Calculated properties

[r²SCAN] MgZr2Rh in P4mm, #99, neutral Rh monovacancy (V_Rh), 32-atom cell: D(E) averaged from about 0.4 eV below to about 0.4 eV above EF = 0.592 states/eV per atom
[PET-OMAD-S (machine-learned potential)] Ti2Al5 in I4/mmm, #139, neutral Al-on-Ti antisite defect (Al_Ti), 35-atom cell, Ti-rich: ΔEf = -0.16 eV
[r²SCAN] HgTlCl in P4/nmm, #129: volume per atom = 30.2 A^3/atom
[SCAN+rVV10] TlAlPo2 in I4/mcm, #140: calculated E_gap = 0.44 eV